Relaxed structures from a DFT study of Zr on In's site next to interstitial F in In2O3 (Ia-3); on the In site with 6 O at a mean 2.19 Å

They can include metastable forms, forms that only their symmetry keeps from distorting, and reference structures, such as a clean host or a free molecule. Many lattices were held, and may come from another functional. Learned potentials proposed many of the starting structures, and made any amorphous part.

A supercell with the defect (1 F, 63 In, 96 O and 1 Zr atoms, charge +1, net moment 1 μB), relaxed in HSE06:
161
Lattice="0 -10.157 -10.157 0 -10.157 10.157 -10.157 0 10.157" pbc="T T T"
In -2.188 -10.116 -7.623
In 0 -7.606 -7.277
O -0.318 -11.173 -6.709
O -1.426 -8.802 -6.029
In -2.699 -12.469 -4.945
O -1.444 -13.913 -4.052
O -3.656 -8.808 -4.102
O -1.383 -11.153 -3.768
O -4.166 -11.559 -3.692
O -0.972 -6.506 -3.744
In -0.003 -12.695 -2.878
In -2.198 -5.077 -2.562
In -2.205 -15.262 -2.518
In -2.896 -10.152 -2.539
In -5.098 -12.709 -2.17
In -0.007 -7.618 -2.188
O -1.335 -9.214 -1.451
O -3.739 -14.266 -1.416
O -6.423 -11.121 -1.421
O -0.961 -3.667 -1.37
O -0.972 -13.808 -1.335
O -4.107 -8.731 -1.341
O -1.414 -16.587 -0.969
O -3.659 -11.5 -0.968
O -1.432 -6.444 -0.998
In -0.001 -15.227 -0.002
In -2.538 -13.037 0.005
In -7.591 -12.348 -0.03
In -5.078 -10.148 0.004
In -2.545 -7.963 -0.001
In -5.07 -5.086 0.008
In -2.541 -2.902 -0.037
O -3.647 -16.587 0.971
O -1.42 -11.495 0.973
O -6.512 -8.821 0.976
O -3.64 -6.408 0.98
O -1.402 -1.401 1.008
O -0.963 -18.91 1.339
O -4.116 -13.814 1.342
O -6.065 -11.574 1.342
O -0.971 -8.727 1.328
O -1.268 -4.158 1.322
O -1.348 -14.262 1.422
O -8.839 -11.215 1.417
O -3.737 -9.183 1.419
O -6.419 -6.05 1.42
O -4.056 -3.655 1.365
In -0.005 -12.694 2.198
In -5.071 -7.612 2.193
In -2.885 -15.229 2.54
In -7.281 -10.16 2.538
In -2.196 -10.151 2.538
In -2.87 -5.039 2.567
In -5.082 -12.695 2.881
In -0.004 -7.613 2.875
In -5.08 -2.553 2.896
F -1.559 -2.874 3.452
O -1.345 -16.206 3.649
O -8.807 -9.166 3.646
O -4.114 -16.649 3.733
O -6.439 -14.258 3.661
O -9.183 -13.779 3.681
O -0.974 -11.565 3.733
O -3.74 -11.126 3.651
O -6.043 -8.738 3.733
O -4.101 -6.51 3.737
O -1.342 -6.023 3.65
O -6.466 -4.111 3.653
O -3.61 -0.988 3.714
O -3.67 -13.888 4.106
O -6.508 -11.495 4.105
O -1.417 -8.798 4.097
O -8.734 -6.422 4.105
O -3.809 -3.776 4.175
In -5.065 -20.291 5.074
In -2.551 -17.414 5.076
In -5.088 -15.227 5.078
In 0 -15.235 5.074
In -7.619 -13.014 5.087
In -2.54 -12.35 5.07
In -5.072 -10.159 5.078
In 0 -10.149 5.07
In -7.587 -7.95 5.06
In -2.545 -7.273 5.079
In -5.136 -5.127 5.084
In -0.02 -5.065 5.077
In -7.617 -2.884 5.076
In -10.139 -10.024 5.21
O -6.508 -16.57 6.045
O -1.428 -13.893 6.034
O -8.742 -11.472 6.08
O -3.649 -8.824 6.05
O -6.511 -6.435 6.067
O -6.062 -13.807 6.425
O -4.106 -11.586 6.422
O -0.972 -6.505 6.415
O -6.066 -3.664 6.438
O -6.421 -19.334 6.498
O -3.745 -16.201 6.495
O -8.822 -14.248 6.469
O -1.338 -11.127 6.494
O -6.41 -9.194 6.502
O -9.131 -8.678 6.453
O -3.745 -6.068 6.514
O -8.819 -4.111 6.501
In -5.085 -17.767 7.276
In -5.07 -7.631 7.286
In -7.277 -15.23 7.615
In -7.93 -10.157 7.646
In -2.88 -10.163 7.611
In -7.275 -5.08 7.617
In -10.152 -17.773 7.956
In -5.077 -12.701 7.962
O -8.814 -16.2 8.727
O -3.736 -14.274 8.733
O -1.342 -9.194 8.738
O -8.8 -6.07 8.724
O -6.051 -16.655 8.814
O -9.185 -11.58 8.817
O -6.409 -11.137 8.754
O -4.102 -8.748 8.822
O -6.046 -6.505 8.817
O -9.188 -1.425 8.815
O -8.736 -18.975 9.19
O -6.491 -13.896 9.195
O -3.642 -11.505 9.186
O -8.735 -8.82 9.194
O -6.508 -3.749 9.201
In -0.003 -10.157 10.139
In -2.539 -7.964 10.148
In -10.14 -5.136 10.094
In -7.616 -17.427 10.155
In -7.613 -12.36 10.168
In -10.154 -10.163 10.161
In -5.065 -10.172 10.165
In -7.598 -7.295 10.154
In -5.067 -5.09 10.157
O -8.741 -13.891 11.127
O -6.484 -8.826 11.13
O -8.732 -3.738 11.127
O -9.191 -16.657 11.492
O -6.029 -11.59 11.513
O -9.165 -6.503 11.494
O -8.802 -11.13 11.583
O -3.729 -9.193 11.584
O -6.406 -6.062 11.577
Zr -10.132 -2.647 12.266
In -5.067 -7.621 12.353
In -7.976 -15.233 12.688
In -7.265 -10.159 12.7
In -7.927 -5.125 12.707
O -8.805 -9.175 13.811
O -9.203 -13.807 13.895
O -6.04 -8.734 13.891
O -6.456 -11.497 14.27
O -8.748 -6.406 14.266
In -7.621 -7.957 15.237
O -8.727 -11.496 16.197
O -9.185 -8.735 16.577
In -10.156 -12.696 17.411
In -7.96 -10.152 17.765
